First-principles data

We ran r2SCAN meta-GGA on an added Nb atom in ZrB$_{2}$ (zirconium boride) (P6/mmm, No. 191) (having replaced one B by kick-out, that B pushed off its site) and found that its Nb magnetic moment is 0 μB, its V$_{rel}$ is 32.4 Å^3, its d$_{min}$(Nb-B) is 2.02 Å and its d$_{min}$(Nb-Zr) is 2.52 Å.